Computed values

LC-ωPBE-D3(BJ)/SMD//B3LYP-D4 run on Ge–O bond cleavage in GeH₂(SiH₃)-OH (a cluster model of SiGe) by F⁻ in aqueous solution, microsolvated by 3 extra waters, 1 mol/L etchant, associative route (remark: this method missed its lab check; no saddle was found, so a constrained structure stands in for it) finished: Gibbs energy of the first transition state relative to the separated reactants (Ge-F forms, 25 °C) = 68.1 kJ/mol, Gibbs energy of the second transition state relative to the separated reactants (Ge-O breaks and H transfer, 25 °C) = 89.5 kJ/mol
ωB97M-V/SMD//B3LYP-D4 run on the aqueous oxidation of the Si-C bond of Si(OH)F2-CH2SiH3 (a cluster model of SiC or SiCO) by peracetic acid, 3 further explicit waters, etchant at 1 mol/L, multistep oxidation (remark: this method missed its lab check; in ωB97M-V/SMD it lies below a neighboring minimum, so is no barrier from that side) finished: Gibbs energy of the first transition state relative to the separated reactants (Si-O forms and H transfer, 25 °C) = 50.0 kJ/mol
PBE0-D3(BJ)/SMD//B3LYP-D4 run on wet-etch reaction in which aqueous F⁻ breaks the Si-Si bond of silicon modeled as a SiH(SiH₃)₂-SiH₃ cluster, microsolvated by 3 extra waters, 1 mol/L etchant, associative route (remark: this method missed its lab check; no saddle was found, so a constrained structure stands in for it; in ωB97M-V/SMD it lies below a neighboring minimum, so is no barrier from that side) finished: Gibbs energy of the first transition state relative to the separated reactants (Si-F forms, 25 °C) = 62.1 kJ/mol, Gibbs energy of the second transition state relative to the separated reactants (Si-Si breaks, 25 °C) = 114.3 kJ/mol
PBE0-D3(BJ)/SMD//B3LYP-D4 run on NH₂O⁻ attack on the Si–H bond of SiH-H at an edge site of a 10-atom Si cage cluster terminated with H as on Si(100), in aqueous solution, microsolvated by 3 extra waters, 1 mol/L etchant, associative route (remark: this method missed its lab check; in ωB97M-V/SMD it lies below a neighboring minimum, so is no barrier from that side) finished: Gibbs energy of the first transition state relative to the separated reactants (Si-O forms, 25 °C) = 33.8 kJ/mol